Computed values

Calculations on Ni3Cd3AlAs (Pmm2) with PBE yield a DOS within ~0.2 eV of EF of 0.375 states/eV per atom.

Calculations on FeLaCa₂O₆ (R-3, #148) (-2.4% (0001) biaxial strain) with PBE+U yield a net spin moment of 0.3 μB/atom.

With mBJ, we obtain for SnMg₂GeN₄ (Pc, #7) (+2% (001) biaxial strain) a CBM effective mass of 0.29 m₀.

Calculations on SnKPBr₂ (P-6m2, #187) with PBEsol (remark: without LO-TO splitting) yield a highest Γ-point phonon frequency of 337 cm-1.

With PBE, we obtain for wurtzite beryllium monosulfide (at 20 GPa) a relative volume change of -14.69 %.

With MACE-MPA-0 (machine-learned potential), we obtain for Sn₂Fe₃Ti₃ (P-6m2, #187) a polycrystalline shear modulus in the Voigt-Reuss-Hill approximation of 24.71 GPa, a polycrystalline Young's modulus (Hill) of 68.01 GPa, a single-crystal elastic constant C11 of 136.7 GPa, a single-crystal elastic constant C12 of 64.53 GPa, a single-crystal elastic constant C13 of 66.76 GPa and a single-crystal elastic constant C33 of 153.9 GPa.

Calculations on Tl₃AsSe₂S (Cm, #8) with PBEsol yield a direction-averaged hole mass mh (harmonic mean) of 0.291 m₀.

Calculations on BAlP2 (R3m) with PBE+D3 yield a CBM effective mass of 0.33 m₀.

With PW91, we obtain for Ti₃WSi₄ (Pmm2, #25) (remark: doubtful: it includes the strain energy of another functional's geometry) a formation energy of -0.4 eV/atom.

With PET-OMat-S (machine-learned potential), we obtain for In₄Au₃ (I4/mmm, #139) (remark: without LO-TO splitting) a highest Γ-point phonon frequency of 117 cm-1.

Calculations on Sn₂CuAg₅ (Pm, #6) (+3.38% shear, axes [001] and [010]) with PET-OMat-S (machine-learned potential) yield a strain-induced change in total energy of 1.127 meV per atom and a τ_shear of 0.592 GPa.

With PBEsol, we obtain for TiBaO₂S (P4/mmm, #123) a Debye temperature from elastic constants of 495.5 K.